Compound	Space group	Theory	N(E) within ~0.2 eV of E<sub>F</sub> [states/eV per atom]
TiNb<sub>2</sub>Ga	P4/mmm	AM05	0.972